DFT results

crystal	space group	functional	result
HoPt2	Fd-3m	DFT-r2SCAN	interband contribution to ε2 at 3 eV 14; interband contribution to ε2 at 5 eV 6.1
La5Ag	P4/mmm	DFT-r2SCAN	unscreened plasma energy of the conduction electrons 2.88 eV; minimum unscreened plasma energy over polarizations 2.19 eV; first (lowest) plasmon energy 9.31 eV; −ε1/ε2 at 633 nm 0.37; solar absorptance αs (opaque) 36 %; T_lum (film thickness 10 nm) 22 %
Li3PdSc3O8	R-3m	DFT-r2SCAN	VB1–VB2 splitting 0.01 eV
Nb5In	Cmmm	DFT-r2SCAN	ratio of absorption cross-section to particle volume for a small sphere suspended in water at wavelengths of 400 to 700 nm 12 μm²/μm³; ratio of absorption cross-section to particle volume for a small sphere suspended in water at wavelengths of 700 to 1350 nm 3.8 μm²/μm³
BaAg2Se2	I41/amd	r2SCAN + SOC	spin splitting ΔEVB 0.00 meV; VB spin-splitting coefficient α 0.00 eV Å; spin splitting of the conduction band 0.00 meV; conduction band spin splitting parameter αc 0.00 eV Å
AmHg2Cd	Fm-3m	DFT-r2SCAN	Am 6d projected DOS at the Fermi level (states/eV per Am atom) 0.84; Am 5f projected DOS at the Fermi level (states/eV per Am atom) 0.44; Hg 5d projected DOS at the Fermi level (states/eV per Hg atom) 0.015; Cd 4d projected DOS at the Fermi level (states/eV per Cd atom) 0.006
CeAmZr2O7	Imma	r2SCAN+U	me* 19.00 mₑ
Ba2AmTiO6	Fm-3m	r2SCAN shifted to the HSE06 gap	photon energy hν at the 10 per micron onset of direct absorption 4.04 eV; α_dir(589 nm) 0.00 per μm; ideal solar cell efficiency for a 0.5 μm thick absorber with direct absorption only 3.6 %
GdBi4O8	Cm	DFT-r2SCAN	average volume of gadolinium atoms by Bader partitioning 14.9 Å^3; average volume of bismuth atoms by Bader partitioning 19.4 Å^3; average volume of oxygen atoms by Bader partitioning 15.0 Å^3
Sr2CuSn3	Fmmm	DFT-r2SCAN	worst-axis resistivity scaling figure of merit ρ0 × λ 136 ×10⁻¹⁶ Ω m²
BaAg6Ge2	P4/mmm	DFT-r2SCAN	average partial charge on barium by Bader partitioning 1.28 e; average partial charge on silver by Bader partitioning -0.09 e; average partial charge on germanium by Bader partitioning -0.38 e
Cr23C6-type Co23B6	-	DFT-r2SCAN	unscreened plasma energy of the conduction electrons 2.90 eV; −ε1/ε2 at 633 nm 0.23; solar absorptance αs (opaque) 34 %; T_lum (film thickness 10 nm) 20 %; mean imaginary part of the interband dielectric function from 800 to 2500 nm 59